Simulation summary

gas-phase dissociation SeCl(OSiMe3) → SeCl + OSiMe3
functional: r2SCAN-D4//ωB97X-D3(BJ)
remark: not checked against measurements
bond dissociation energy at 0 K: 2.70 eV